We ran r2SCAN+rVV10 on SnSbSe3 (R3m) and found that its E_form is -0.3 eV/atom. We ran DFT (r2SCAN) on a random mixed crystal of GdTa0.875Nb0.125O4 (C2/c) and found that its E_form is -3.5 eV/atom. We ran DFT (r2SCAN) on 4H-AlN (P63mc) and found that its E_form is -1.6 eV/atom. As measured, AlN (hexagonal, P63mc) has a formation enthalpy of -318 kJ/mol (298.15 K). We ran r2SCAN+rVV10 on a random mixed crystal of Cu2CdGeTe1.5Se2.5 (I-42m) and found that its E_form is -0.3 eV/atom. When a random mixed crystal of Mg0.75Zn0.25SiN2 (Pna2_1) is calculated with DFT (r2SCAN), the E_form is -1.3 eV/atom. We ran DFT (r2SCAN) on V3O5F (Pmn2_1) and found that its E_form is -2.8 eV/atom. When a random mixed crystal of Lu0.75Gd1.25O3 (Ia-3) is calculated with DFT (r2SCAN), the E_form is -3.8 eV/atom. When Dy6Mn23 (Fm-3m) is calculated with DFT (r2SCAN), the E_form is -0.1 eV/atom. When triclinic BiNbO4 is calculated with DFT (r2SCAN), the E_form is -2.3 eV/atom. We ran DFT (r2SCAN) on a random mixed crystal of FePt0.5Pd0.5 (P4/mmm) and found that its E_form is -0.2 eV/atom. When Tl2AuAsBr6 (P1) is calculated with r2SCAN+rVV10, the E_form is -0.6 eV/atom. When CsMnAs (P4/nmm) is calculated with r2SCAN+rVV10, the E_form is -0.7 eV/atom. When a random mixed crystal of Fe1.5Cr0.5O3 (R-3c) is calculated with r2SCAN+U, the E_form is -1.9 eV/atom. When a random mixed crystal of Ga0.969B0.031P (F-43m) is calculated with DFT (r2SCAN), the E_form is -0.5 eV/atom. When TbIr2B2 (Fddd) is calculated with DFT (r2SCAN), the E_form is -0.9 eV/atom. When a random alloy of MnAl0.25Ir0.75 (P4/mmm) is calculated with DFT (r2SCAN), the E_form is -0.5 eV/atom. We ran r2SCAN+rVV10 on CrNpSe4 (P2/m) and found that its E_form is -1.0 eV/atom. We ran DFT (r2SCAN) on post-titanite CaGe2O5 and found that its E_form is -2.3 eV/atom. We ran DFT (r2SCAN) on a random mixed crystal of AgGa0.633Al0.367O2 (R-3m) and found that its E_form is -1.7 eV/atom. When a random mixed crystal of Pt0.5Pd0.5Te2 (P-3m1) is calculated with r2SCAN+rVV10, the E_form is -0.4 eV/atom. When a random mixed crystal of In2Si1.5Ge0.5O7 (C2/m) is calculated with DFT (r2SCAN), the E_form is -2.3 eV/atom. We ran r2SCAN+rVV10 on a random mixed crystal of Hf0.741Zr0.259Se2 (P-3m1) and found that its E_form is -1.6 eV/atom. We ran DFT (r2SCAN) on a random alloy of ZnSe0.109S0.891 (F-43m) and found that its E_form is -1.0 eV/atom. We ran r2SCAN+rVV10 on a random mixed crystal of Nb3Te2Se2 (P6_3/m) and found that its E_form is -0.8 eV/atom.